Calculated properties

D022 TiAl3(100), 5.7 Å film | r²SCAN (remark: doubtful: it includes the strain energy of another functional's geometry) | surface formation energy: 1.97 J m⁻²
TiNiSi2(100) (Pmmn), 7.7 Å film | PBEsol | surface formation energy: 1.51 J m⁻²
CdHgSeTe(11-20) (P3m1), 4.5 Å film | r²SCAN (remark: doubtful: it includes the strain energy of another functional's geometry) | surface formation energy: 0.17 J m⁻²
NiAs2(111) (Fm-3m), 16.7 Å film | PBEsol | surface formation energy: 0.73 J m⁻²
Au2S3(010) (Fdd2), 3.5 Å film | PBE+D4 (remark: doubtful: it includes the strain energy of another functional's geometry) | surface formation energy: 0.45 J m⁻²
rock-salt YSb(001) (Fm-3m), 18.6 Å film | r²SCAN (remark: doubtful: it includes the strain energy of another functional's geometry) | surface formation energy: 0.59 J m⁻²
Ca2NCl(11-20) (R-3m), 5.4 Å film | PBE (remark: doubtful: it includes the strain energy of another functional's geometry) | surface formation energy: 1.13 J m⁻²
Y2ScGaN4(11-20) (R3m), 8.2 Å film | PBEsol | surface formation energy: 2.10 J m⁻²
B20 AlPt(001), 7.3 Å film | MEAM (force field) | surface formation energy: 1.26 J m⁻²
GaAlN2(11-20) (P3m1), 9.4 Å film | RPBE (remark: doubtful: it includes the strain energy of another functional's geometry) | surface formation energy: 1.84 J m⁻²
SrMg(110) (Pm-3m), 14.8 Å film | PBE | surface formation energy: 0.49 J m⁻²
CoNiB(110) (Fmmm), 5.3 Å film | SevenNet-l3i5 (machine-learned potential) | surface formation energy: 2.55 J m⁻²